Compound	System	Functional	Result
intermediate in the aqueous cleavage of the Si-Si bond of Si(OH)2-Si on an edge of a ten-atom cage cut from silicon and capped with H, as on a (100) face (a cluster model of silicon) by water	3 further explicit waters, in pure water, direct path with no adduct; at this point: with the bond broken and a new group on the center	B3LYP-D4/C-PCM	Si–Si distance to the leaving group 4.178 Å
reaction Si(OCH3)4(g) + SiH4(g) → CH3OSi(OCH3)(SiH3)OCH3(g) + CH3OH(g)	-	ωB97X-D3(BJ)	Si-Si distance (new bond in the first product) 2.33 Å; Si-Si Mayer bond order (new bond in the first product) 0.94; partial charge on the reaction-site silicon of the first product (Hirshfeld) 0.42 e; r_H–O (new bond in product 2) 0.96 Å; Mayer bond order of the new H-O bond in the second product 0.98
second intermediate in the aqueous oxidation of the Si-Si bond of SiH2(OH)-SiH3 (a cluster model of silicon) by H2O2	3 further explicit waters, etchant at 1 mol/L, multistep oxidation; at this point: adduct	B3LYP-D4/C-PCM	Si–Si distance to the leaving group 2.349 Å
first transition state in the aqueous cleavage of the Si-Si bond of Si(SiH3)(SnH3)(OH)-SiH3 (a cluster model of SiGeSn) by OH⁻	3 further explicit waters, etchant at 1 mol/L, associative path; at this point: Si-O forms and H transfer	B3LYP-D4/C-PCM	Si–Si distance to the leaving group 2.339 Å; magnitude of the imaginary vibrational frequency 668 cm⁻¹; length of the forming Si–O bond 2.749 Å; angle between the incoming and leaving groups at the reaction center 73 deg
first intermediate in the aqueous cleavage of the Si-Si bond of SiH2(OH)-Si(SiH3)3 (a cluster model of silicon) by F⁻	3 further explicit waters, etchant at 1 mol/L, associative path; at this point: adduct	B3LYP-D4/C-PCM	Si–Si distance to the leaving group 2.375 Å; new-bond length d(Si–F) 1.866 Å; angle subtended at the central atom by the added group and the leaving group 87 deg
the intermediate in the aqueous oxidation of the Si-Si bond of SiF2-Si on an edge of a ten-atom cage cut from silicon and capped with H, as on a (100) face (a cluster model of silicon) by HO2⁻	3 further explicit waters, etchant at 1 mol/L, multistep oxidation; at this point: adduct	B3LYP-D4/C-PCM	Si–Si distance to the leaving group 2.357 Å; new-bond length d(Si–O) 1.800 Å; angle subtended at the central atom by the added group and the leaving group 96 deg
the transition state in the aqueous cleavage of the Si-Si bond of SiH3-SiH3 (a cluster model of silicon) by H3PO4	3 further explicit waters, etchant at 1 mol/L, direct path with no adduct; at this point: Si-O forms, Si-Si breaks and 2 H transfers	B3LYP-D4/C-PCM	Si–Si distance to the leaving group 3.128 Å; magnitude of the imaginary vibrational frequency 177 cm⁻¹; length of the forming Si–O bond 1.735 Å; angle between the incoming and leaving groups at the reaction center 173 deg
transition state in the aqueous oxidation of the Si-Si bond of SiH3-SiH3 (a cluster model of silicon) by H2O2 with H3O⁺	3 further explicit waters, etchant at 1 mol/L, its parts already together, one-step oxidation; at this point: 2 Si-O bonds form, Si-Si breaks, O-O breaks and 3 H transfers	B3LYP-D4/C-PCM	Si–Si distance to the leaving group 2.445 Å; magnitude of the imaginary vibrational frequency 621 cm⁻¹; length of the forming Si–O bond 2.119 Å; angle between the incoming and leaving groups at the reaction center 69 deg